First-principles data

crystal & system & theory & remark & ²H QCC (C_Q) [MHz] & quadrupole asymmetry parameter η \\
\hline
InGaZnO4 (amorphous) & H atom (neighbours In at 1.78 Å (which has 4 O), In at 2.17 Å (5 O); nearest O at 2.44 and 2.71 Å) at an O vacancy holding two H (charge 0; as two H on metals; the missing O was bonded to 1 In, 1 Ga and 1 Zn; nearest metals Ga at 1.9 Å, Zn at 2.3 Å, In at 2.5 Å, Ga at 2.8 Å and Ga at 3.1 Å) & r²SCAN & such values missed their lab check, which had only other elements; a learned potential made the glass; includes a lasting rearrangement of the glass & 0.058 & 0.11 \\
amorphous oxide of In and Zn in the atomic ratio 5:1 & H atom (of a hydroxyl; nearest O at 1.002 and 1.72 Å; its O has In at 2.10 Å (which has 4 O), In at 2.29 Å (6 O), In at 2.38 Å (6 O)) at interstitial H (charge +1; as a hydroxyl; nearest metals In at 2.5 Å, In at 2.7 Å, In at 2.8 Å, In at 2.8 Å and In at 2.9 Å) & r²SCAN & such values missed their lab check, which had only other elements; a learned potential made the glass & 0.191 & 0.04 \\